Computed values

| crystal | space group | case | theory | off-centre shift of ruthenium relative to the lattice site [Å] |
|---|---|---|---|---|
| 4H-SiC | P63mc | Ru_Si defect, 4H polytype, hexagonal (h) Si site, neutral | DFT-r2SCAN | 0.00 |